W on Ga's site with added H near the interface of amorphous SiO2 on amorphous InGaZnO4 (model 2), 6.8 Å into the amorphous InGaZnO4 from interface 1 by HSE06 (remark: one site in one model; includes a wider rearrangement of the stack; an unsure charge correction; not checked against measurements) -> Eb(H) referenced to H interstitial 5.0 Å inside a-InGaZnO4, bound > 0, EF = EV of a-InGaZnO4 0.10 eV, binding energy relative to interstitial H 5.0 Å into amorphous InGaZnO4, bound positive, midgap Fermi level of amorphous InGaZnO4 0.10 eV, EB, positive when bound, relative to interstitial H 5.0 Å deep in amorphous InGaZnO4, EF = E_CBM of amorphous InGaZnO4 0.10 eV